First-principles data

InGaS2 (P3m1) by LDA => electron effective mass m* 0.16 m0
MgSnO₂ (P4mm, tetragonal) by PBEsol+D3 => electron effective mass m* 0.49 m0